DFT results

Formula; System; Theory; Kinetic energy of the SiF2 along the normal (at 13.3 fs) [eV]; Kinetic energy of the SiF2 along the normal (at 26.8 fs) [eV]; Kinetic energy of the SiF2 along the normal (at 46.3 fs) [eV]; Kinetic energy of the SiF2 along the normal (at 77.8 fs) [eV]; Kinetic energy of the SiF2 along the normal (at 136.3 fs) [eV]; Kinetic energy of the SiF2 along the normal (at 200.8 fs) [eV]
H-passivated Si(100)-2×1 (one H on every dimer atom) after an uptake of 1.7 HF/nm²; recoil ejection of SiF2 from the surface, kick along the outward normal to the group SiF2 as a whole, which has 2 Si-Si bonds to the surface and whose Si lies 1.38 Å below the highest atom, 1.18 nm² cell at 0 K, one trajectory after a recoil of 5.86 eV; r²SCAN molecular dynamics; 4.97; 3.43; 1.66; 0.41; 0.21; 0.21